Computed values

LAK on r²SCAN geometries gives an O atom (bonded to 1 In and 2 Ga; 3.01 Å from the defect) at interstitial H (charge -1; as a hydroxyl; nearest metals Ga at 2.2 Å, Ga at 2.3 Å, Ga at 2.6 Å, Zn at 2.7 Å and Ga at 2.8 Å) in amorphous InGaZnO4 (cooled at 270 K/ps) (remark: such values missed their lab check; a learned potential made the glass; metals trap two of the electrons, and in HSE06 such forms are almost never as stable as charge +1; includes a lasting rearrangement of the glass) a ¹⁷O NMR quadrupolar coupling parameter C_Q of 5.28 MHz.